Computed values

With r2SCAN on r2SCAN+rVV10 geometries, we obtain for a free-standing (010) film of 6 cation layers cut from polar orthorhombic (Pca21) HfO2 (polar axis c, 2×1 cell, bare, doped with 1 Ti for Hf per 53 Å² cell, dopants in the second cation layer at the face with the higher vacuum level before doping) (remark: not checked against measurements) a solution energy with chemical potentials set by rutile TiO2 and m-HfO2 of -0.342 eV per Ti and a vacuum-level step of the doped film minus that of the undoped film (each as the originally higher-level face minus the other) of -0.15 eV.